* a 4-atom Rh cluster on bare RuAl(110), lowest heaped or upright form: GGA-PBEsol shortest Rh-Rh distance in the cluster 2.44 Å, distance to the nearest surface Ru atom 2.37 Å, total Bader charge of the cluster -1.49 e, net spin magnetisation of the cluster by Hirshfeld partitioning 0.0 μB, adhesion energy relative to the free cluster frozen in its supported geometry (positive = bound) 10.84 eV
* 3-atom Rh cluster on the bare GaN(10-10) surface, energetically best mounded or standing shape: r2SCAN+rVV10 (remark: the heaped form may be barely stable, or a saddle) shortest Rh-Rh distance in the cluster 2.35 Å, distance to the nearest surface N atom 2.28 Å, total Bader charge of the cluster 0.20 e, net spin magnetisation of the cluster by Hirshfeld partitioning 4.7 μB, adhesion energy relative to the free cluster frozen in its supported geometry (positive = bound) 5.06 eV
* 2-atom Rh cluster on the bare RuO2(110) surface, lowest-energy flat-lying configuration: GGA-PBEsol (remark: the slab's magnetism may be an artefact) shortest Rh-Rh distance in the cluster 2.54 Å, distance to the nearest surface O atom 1.92 Å, total Bader charge of the cluster 0.92 e, net spin magnetisation of the cluster by Hirshfeld partitioning 0.0 μB, adhesion energy relative to the free cluster frozen in its supported geometry (positive = bound) 6.04 eV
* 2-atom rhodium cluster supported on β-Si3N4(10-10) bearing 4.5 NH2 and 4.5 NH per square nanometre, lowest-energy flat-lying configuration: r2SCAN+rVV10 (remark: may include a change of the surface itself) shortest Rh-Rh distance in the cluster 2.46 Å, distance to the nearest surface H atom 2.08 Å, total Bader charge of the cluster -0.11 e, net spin magnetisation of the cluster by Hirshfeld partitioning 1.9 μB, adhesion energy relative to the free cluster frozen in its supported geometry (positive = bound) 2.53 eV
* Rh_5 cluster on the clean m-HfO2(-111) surface, lowest-energy flat-lying configuration: r2SCAN+rVV10 shortest Rh-Rh distance in the cluster 2.30 Å, distance to the nearest surface O atom 2.02 Å, total Bader charge of the cluster 0.11 e, net spin magnetisation of the cluster by Hirshfeld partitioning 4.7 μB, adhesion energy relative to the free cluster frozen in its supported geometry (positive = bound) 6.93 eV
* a 3-atom Rh cluster on Ir(111), lowest flat-lying form: r2SCAN+rVV10 shortest Rh-Rh distance in the cluster 2.59 Å, distance to the nearest surface Ir atom 2.57 Å, total Bader charge of the cluster 0.24 e, net spin magnetisation of the cluster by Hirshfeld partitioning 3.3 μB, adhesion energy relative to the free cluster frozen in its supported geometry (positive = bound) 9.71 eV
* Rh_6 supported on hydroxylated α-Al2O3 (0001) with 15.3 bridging OH/nm², energetically best mounded or standing shape: r2SCAN+rVV10 shortest Rh-Rh distance in the cluster 2.49 Å, distance to the nearest surface H atom 2.22 Å, total Bader charge of the cluster 0.03 e, net spin magnetisation of the cluster by Hirshfeld partitioning 9.8 μB, adhesion energy relative to the free cluster frozen in its supported geometry (positive = bound) 2.52 eV
* Rh_6 cluster on the clean distorted cubic TaN(100) surface, lowest-energy flat-lying configuration: GGA-PBEsol (remark: a soft, vacancy-free slab, unlike the real crystal) shortest Rh-Rh distance in the cluster 2.56 Å, distance to the nearest surface N atom 2.02 Å, total Bader charge of the cluster -2.31 e, net spin magnetisation of the cluster by Hirshfeld partitioning 0.0 μB, adhesion energy relative to the free cluster frozen in its supported geometry (positive = bound) 17.92 eV
* Rh2 adsorbed on single-layer 1T-SnS2, lowest-energy flat-lying configuration: r2SCAN+rVV10 (remark: the flat form isn't level) shortest Rh-Rh distance in the cluster 2.62 Å, distance to the nearest surface S atom 2.27 Å, total Bader charge of the cluster 0.39 e, net spin magnetisation of the cluster by Hirshfeld partitioning 1.1 μB, adhesion energy relative to the free cluster frozen in its supported geometry (positive = bound) 6.19 eV
* 5-atom rhodium cluster on the bare (110) surface of rutile TiO2, lowest-energy flat-lying configuration: r2SCAN+rVV10 (remark: depends on the slab's thickness) shortest Rh-Rh distance in the cluster 2.45 Å, distance to the nearest surface O atom 1.99 Å, total Bader charge of the cluster 0.91 e, net spin magnetisation of the cluster by Hirshfeld partitioning 2.7 μB, adhesion energy relative to the free cluster frozen in its supported geometry (positive = bound) 7.13 eV
* Rh_4 cluster on monolayer MoS2, energetically best mounded or standing shape: r2SCAN+rVV10 shortest Rh-Rh distance in the cluster 2.55 Å, distance to the nearest surface S atom 2.18 Å, total Bader charge of the cluster 0.51 e, net spin magnetisation of the cluster by Hirshfeld partitioning 3.2 μB, adhesion energy relative to the free cluster frozen in its supported geometry (positive = bound) 6.11 eV
* 3-atom Rh cluster on the bare ZrN(100) surface, energetically best mounded or standing shape: r2SCAN+rVV10 (remark: the program warned about an electronic state) shortest Rh-Rh distance in the cluster 2.45 Å, distance to the nearest surface N atom 2.01 Å, total Bader charge of the cluster -1.54 e, net spin magnetisation of the cluster by Hirshfeld partitioning 1.4 μB, adhesion energy relative to the free cluster frozen in its supported geometry (positive = bound) 8.51 eV
* Rh_5 cluster on the clean W-terminated WC(0001) surface, energetically best mounded or standing shape: r2SCAN+rVV10 shortest Rh-Rh distance in the cluster 2.45 Å, distance to the nearest surface W atom 2.48 Å, total Bader charge of the cluster -2.09 e, net spin magnetisation of the cluster by Hirshfeld partitioning 1.5 μB, adhesion energy relative to the free cluster frozen in its supported geometry (positive = bound) 16.86 eV
* 6-atom Rh cluster on the bare NiAl(110) surface, lowest-energy flat-lying configuration: r2SCAN+rVV10 shortest Rh-Rh distance in the cluster 2.57 Å, distance to the nearest surface Al atom 2.35 Å, total Bader charge of the cluster -4.56 e, net spin magnetisation of the cluster by Hirshfeld partitioning 3.4 μB, adhesion energy relative to the free cluster frozen in its supported geometry (positive = bound) 17.07 eV
* 2-atom Rh cluster on bare NiSi(010), in the setting Pnma, whose b is the shortest axis, lowest-energy isomer located, incl. any surface reaction: r2SCAN+rVV10 (remark: may include a change of the surface itself; it reacts with the surface, and a lower structure may well be missing; the thin slab distorts; the surface is metastable, as it has a lower form) shortest Rh-Rh distance in the cluster 3.03 Å, distance to the nearest surface Si atom 2.29 Å, total Bader charge of the cluster -1.75 e, net spin magnetisation of the cluster by Hirshfeld partitioning 0.0 μB, adhesion energy relative to the free cluster frozen in its supported geometry (positive = bound) 12.23 eV
* Rh_5 on TiN(111):NH, with NH in all sites of the next N layer, lowest-energy flat-lying configuration: r2SCAN+rVV10 (remark: a lower flat form between the capping groups may have been missed; an idealized termination) shortest Rh-Rh distance in the cluster 2.33 Å, distance to the nearest surface H atom 2.13 Å, total Bader charge of the cluster -0.30 e, net spin magnetisation of the cluster by Hirshfeld partitioning 6.0 μB, adhesion energy relative to the free cluster frozen in its supported geometry (positive = bound) 2.06 eV
* adsorbed Rh4 cluster on otherwise adsorbate-free wurtzite ZnO(10-10), energetically best mounded or standing shape: r2SCAN+rVV10 (remark: its magnetic state differs between methods) shortest Rh-Rh distance in the cluster 2.41 Å, distance to the nearest surface O atom 2.13 Å, total Bader charge of the cluster 0.33 e, net spin magnetisation of the cluster by Hirshfeld partitioning 5.8 μB, adhesion energy relative to the free cluster frozen in its supported geometry (positive = bound) 5.36 eV
* 3-atom Rh cluster adsorbed on H-passivated Si(100)-2×1, one H bonded to every dimer atom, lowest-energy isomer located, incl. any surface reaction: r2SCAN+rVV10 (remark: an atom lies within the surface; it reacts with the surface, and a lower structure may well be missing) shortest Rh-Rh distance in the cluster 2.86 Å, distance to the nearest surface H atom 2.18 Å, net spin magnetisation of the cluster by Hirshfeld partitioning 0.4 μB, adhesion energy relative to the free cluster frozen in its supported geometry (positive = bound) 12.97 eV
* Rh_2 supported on the 0.25 ML (2×2) phase of hcp-bound O on Ru(0001), lowest-energy flat-lying configuration: r2SCAN+rVV10 (remark: the slab's magnetism may be an artefact) shortest Rh-Rh distance in the cluster 2.52 Å, distance to the nearest surface Ru atom 2.50 Å, total Bader charge of the cluster -0.02 e, net spin magnetisation of the cluster by Hirshfeld partitioning 0.4 μB, adhesion energy relative to the free cluster frozen in its supported geometry (positive = bound) 6.59 eV
* 3-atom Rh nucleus on a Ta(110) substrate, lowest-energy flat-lying configuration: r2SCAN+rVV10 shortest Rh-Rh distance in the cluster 2.88 Å, distance to the nearest surface Ta atom 2.45 Å, total Bader charge of the cluster -2.58 e, net spin magnetisation of the cluster by Hirshfeld partitioning 0.0 μB, adhesion energy relative to the free cluster frozen in its supported geometry (positive = bound) 17.30 eV
* Rh3 adsorbed on single-layer 1T-HfS2, lowest-energy isomer located, incl. any surface reaction: r2SCAN+rVV10 (remark: it reacts with the surface, and a lower structure may well be missing) shortest Rh-Rh distance in the cluster 2.63 Å, distance to the nearest surface S atom 2.27 Å, total Bader charge of the cluster -0.26 e, net spin magnetisation of the cluster by Hirshfeld partitioning 0.3 μB, adhesion energy relative to the free cluster frozen in its supported geometry (positive = bound) 9.50 eV
* Rh_5/α-cristobalite SiO2(101) with 4.9 single Si–OH groups per nm², energetically best mounded or standing shape: r2SCAN+rVV10 (remark: may include a change of the surface itself) shortest Rh-Rh distance in the cluster 2.43 Å, distance to the nearest surface O atom 2.18 Å, total Bader charge of the cluster 0.06 e, net spin magnetisation of the cluster by Hirshfeld partitioning 3.0 μB, adhesion energy relative to the free cluster frozen in its supported geometry (positive = bound) 2.15 eV
* a 3-atom Rh cluster on bare TaC(100), lowest heaped or upright form: r2SCAN+rVV10 shortest Rh-Rh distance in the cluster 2.46 Å, distance to the nearest surface C atom 1.93 Å, total Bader charge of the cluster -0.93 e, net spin magnetisation of the cluster by Hirshfeld partitioning 1.5 μB, adhesion energy relative to the free cluster frozen in its supported geometry (positive = bound) 8.14 eV
* a 2-atom Rh cluster on bare C54-TiSi2(001), lowest form found, including any reaction with the surface: r2SCAN+rVV10 (remark: it reacts with the surface, and a lower structure may well be missing; the thin slab distorts; the surface is metastable, as it has a lower form) shortest Rh-Rh distance in the cluster 3.23 Å, distance to the nearest surface Si atom 2.25 Å, total Bader charge of the cluster -2.50 e, net spin magnetisation of the cluster by Hirshfeld partitioning 0.0 μB, adhesion energy relative to the free cluster frozen in its supported geometry (positive = bound) 11.69 eV
* Rh4 cluster on Rh(111), energetically best mounded or standing shape: GGA-PBEsol shortest Rh-Rh distance in the cluster 2.42 Å, distance to the nearest surface Rh atom 2.51 Å, total Bader charge of the cluster 0.07 e, net spin magnetisation of the cluster by Hirshfeld partitioning 0.0 μB, adhesion energy relative to the free cluster frozen in its supported geometry (positive = bound) 9.55 eV
* 3-atom Rh cluster adsorbed on H-passivated Ge(100)-2×1, one H bonded to every dimer atom, lowest-energy isomer located, incl. any surface reaction: r2SCAN+rVV10 (remark: it reacts with the surface, and a lower structure may well be missing) shortest Rh-Rh distance in the cluster 2.93 Å, distance to the nearest surface H atom 1.62 Å, total Bader charge of the cluster -1.17 e, net spin magnetisation of the cluster by Hirshfeld partitioning 0.3 μB, adhesion energy relative to the free cluster frozen in its supported geometry (positive = bound) 11.29 eV
* a 2-atom Rh cluster on Al(111), lowest form found, including any reaction with the surface: r2SCAN+rVV10 (remark: it reacts with the surface, and a lower structure may well be missing) shortest Rh-Rh distance in the cluster 2.96 Å, distance to the nearest surface Al atom 2.28 Å, net spin magnetisation of the cluster by Hirshfeld partitioning 0.0 μB, adhesion energy relative to the free cluster frozen in its supported geometry (positive = bound) 9.79 eV
* 5-atom Rh nucleus on a W(110) substrate, energetically best mounded or standing shape: r2SCAN+rVV10 shortest Rh-Rh distance in the cluster 2.52 Å, distance to the nearest surface W atom 2.41 Å, total Bader charge of the cluster -2.12 e, net spin magnetisation of the cluster by Hirshfeld partitioning 0.0 μB, adhesion energy relative to the free cluster frozen in its supported geometry (positive = bound) 17.29 eV
* 3-atom Rh cluster on the bare GaAs(110) surface, lowest-energy isomer located, incl. any surface reaction: r2SCAN+rVV10 (remark: an atom lies within the surface; it reacts with the surface, and a lower structure may well be missing; the program warned about an electronic state) shortest Rh-Rh distance in the cluster 2.73 Å, distance to the nearest surface As atom 2.29 Å, total Bader charge of the cluster -1.32 e, net spin magnetisation of the cluster by Hirshfeld partitioning 0.4 μB, adhesion energy relative to the free cluster frozen in its supported geometry (positive = bound) 11.61 eV